When monoclinic O₄PuTl (P2₁/c) is calculated with r²SCAN+U, the nearest-neighbour bond length d(Pu–O) is 1.82 angstrom and the nearest-neighbour bond length d(Tl–O) is 2.75 angstrom.
When orthorhombic Ca₂IrLa (Pnma) is calculated with DFT (r2SCAN), the nearest-neighbour bond length d(La–Ir) is 2.67 angstrom and the nearest-neighbour bond length d(Ca–Ir) is 3.02 angstrom.
When rhombohedral CaScY₂ (R3m) is calculated with DFT (r2SCAN), the nearest-neighbour bond length d(Y–Sc) is 3.41 angstrom and the distance between nearest calcium atoms is 3.58 angstrom.
When tetragonal As₂CoNaNi (I4̄m2) is calculated with DFT (r2SCAN), the nearest-neighbour bond length d(Co–As) is 2.33 angstrom, the nearest-neighbour bond length d(Ni–As) is 2.33 angstrom and the nearest-neighbour bond length d(Na–As) is 3.11 angstrom.